| Crystal | Space group | System | Functional | Remark | Result |
|---|---|---|---|---|---|
| Hf3Zr3GeBi2 | P3 | 2 + 2 superlattice | r2SCAN | - | density of states within about 0.4 eV of the Fermi energy 0.641 states/eV per atom |
| orthorhombic Cu2AlB2 | Cmmm, orthorhombic | - | r2SCAN | - | density of states within about 0.4 eV of the Fermi energy 0.282 states/eV per atom |
| monoclinic Pd3Pt3Cu4 | P2/c, monoclinic | SL with (m, n) = (2, 2) | r2SCAN | doubtful: the k-mesh, or the interpolation on it, may be too coarse | density of states within about 0.4 eV of the Fermi energy 0.785 states/eV per atom |
| trigonal TiNbCoNiCu2 | P-3m1, trigonal | SL with (m, n) = (2, 2) | MACE-MPA-0 (machine-learned potential) | - | average volume per atom 13.2 Å^3/atom |
| trigonal Rb2Pb2AsBi | P3m1, trigonal | - | HSE06 | - | formation enthalpy -0.32 eV/atom |
| monoclinic HfZrTi2Te8 | P2/m, monoclinic | SL with (m, n) = (1, 1) | vdW-DF2 | doubtful: it includes the strain energy of another functional's geometry | formation enthalpy -0.70 eV/atom |
| trigonal HfZrNi2Cu2Al2 | P-3m1, trigonal | SL with (m, n) = (2, 2) | PET-OMat-S (machine-learned potential) | - | modulus of rigidity (Hill average) 64.05 GPa; isotropic Young's modulus in the Voigt–Reuss–Hill (VRH) scheme 166.0 GPa; c11 226.1 GPa; c12 95.73 GPa; c13 86.33 GPa; c33 229.8 GPa |
| hexagonal Al2SbAs | P-6m2, hexagonal | SL with (m, n) = (3, 3) | HSE06 | - | density of states within about 0.4 eV of the Fermi energy 0.261 states/eV per atom |
| monoclinic CoPdSi2 | P21/m, monoclinic | SL with (m, n) = (1, 1) | HSE06 | - | density of states within about 0.4 eV of the Fermi energy 0.154 states/eV per atom |
| Sc3InSe6 | R3 | - | HSE06 | - | computed band gap 1.75 eV |
| HfZrIn6 | I4mm | 1 + 1 superlattice | PET-OMat-S (machine-learned potential) | - | bulk elastic modulus 75 GPa |
| monoclinic RhSnS | P21/c, monoclinic | - | r2SCAN | doubtful: the gap is so narrow that the bands may be inverted | hole conductivity effective mass (directional harmonic mean) 0.346 m₀ |
| tetragonal FeNi2W | P4/mmm, tetragonal | - | TPSS | - | density of states within about 0.4 eV of the Fermi energy 0.770 states/eV per atom |
| ZrPtCuIn | P42/mmc | - | MACE-MPA-0 (machine-learned potential) | - | modulus of rigidity (Hill average) 39.78 GPa; isotropic Young's modulus in the Voigt–Reuss–Hill (VRH) scheme 108.9 GPa; c11 206.3 GPa; c12 76.21 GPa; c13 129.2 GPa; c33 161.9 GPa |
| tetragonal HfMn2As2 | I4/mmm, tetragonal | - | PBEsol | - | density of states within about 0.4 eV of the Fermi energy 0.861 states/eV per atom |
| hexagonal Co10CuPd | P-6m2, hexagonal | SL with (m, n) = (2, 2) | PBEsol | - | net magnetization 1.33 μB per atom |